Calculations on LiSnBi (space group F-43m) with DFT-PBEsol yield a calculated band-gap energy of 0.0 eV.